When gaseous Sb(nPr)Cl2 is calculated with PBE0-D3(BJ), the dipole moment is 3.46 D, the HOMO eigenvalue is -7.37 eV, the computed HOMO–LUMO gap is 5.84 eV, the E_ZPE is 252.0 kJ/mol, the S⦵(298 K) is 411 J/(mol K) and the harmonic frequency of the mode with the highest IR intensity is 351 1/cm.